Computed values

When the reaction Hf(NMe2)4 → C8H23HfN4* + H* (by C-H scission; Hf(NMe2)4 = tetrakis(dimethylamido)hafnium) at a full inhibitor layer of aniline (bound by aniline → aniline*; 1.3 per nm²), less one molecule per cell, on bare Ir(111) (1.59 nm² cell) is calculated with r2SCAN+rVV10, the Bader charge of the reacting Ir atom at the transition state is 0.00 e, the Bader charge of the reacting C atom at the transition state is 0.26 e and the Bader charge of the reacting H atom at the transition state is 0.04 e.